DFT results

We ran DFT (PBEsol) on randomly placed Si vacancies in IrSi in Pnma (12.0 per 100 lattice sites, or 24% of the Si sites) (remark: a cell changed shape, which a film might not allow) and found that its density is 13.8 g/cc and its relative volume difference from the pristine crystal with the same number of sites (uncertain by 0.5 percentage points or more) is -8.7 %.
When randomly placed interstitial N atoms in Ru in P63/mmc (12.0 per 100 lattice sites) is calculated with DFT (PBEsol), the density is 12.1 g/cc and the relative volume difference from the pristine crystal with the same number of sites (uncertain by 0.5 percentage points or more) is 6.8 %.
When wurtzite-structure AlN alloyed with B at 16.7% cation-site occupancy, B atoms filling entire columns along c (stress-free, Al40B8N48 cell) is calculated with r2SCAN+rVV10, the density is 3.337 g/cc, the ω_eff,⊥ of the polar phonons (⊥ c) is 679 1/cm and the effective polar optical phonon frequency parallel to the c axis is 634 1/cm.
When a random distribution of Nb on the Al sublattice of Al₃Nb (niobium trialuminide) in I4/mmm, No. 139 (D022 structure, 3.1 per 100 lattice sites, or 4% of the Al sites) is calculated with DFT (PBEsol), the density is 4.76 g/cc and the relative volume difference from the pristine crystal with the same number of sites (uncertain by 0.5 percentage points or more) is 1.2 %.
We ran r2SCAN+rVV10 on monoclinic P21/c ZrO₂ with 6.25% cation-site Er doping and 1.56% of O sites vacant for charge compensation (stress-free, one quasi-random Zr30Er2O63 cell) and found that its density is 5.966 g/cc and its effective frequency of the polar phonons is 346 1/cm.
When monoclinic P21/c HfO₂ with 12.5% cation-site B doping and 3.12% of O sites vacant for charge compensation (stress-free, one quasi-random Hf28B4O62 cell) is calculated with r2SCAN+rVV10, the density is 9.193 g/cc and the effective frequency of the polar phonons is 370 1/cm.
When Al,Si-codoped t-HfO₂ (P42/nmc) with 6.25% Al and 3.12% Si on the cation sublattice and 1.56% of O sites vacant for charge compensation (stress-free, one quasi-random Hf29Al2SiO63 cell) is calculated with r2SCAN+rVV10 (remark: the tetragonal cell is distorted, and is tetragonal only on average), the density is 9.918 g/cc and the effective frequency of the polar phonons is 253 1/cm.
We ran DFT (PBEsol) on randomly distributed Ti vacancies in TiSi₂ (titanium disilicide) in Fddd, No. 70 (6.2 per 100 lattice sites, or 19% of the Ti sites) and found that its density is 3.89 g/cc and its relative volume difference from the pristine crystal with the same number of sites (uncertain by 0.5 percentage points or more) is -1.7 %.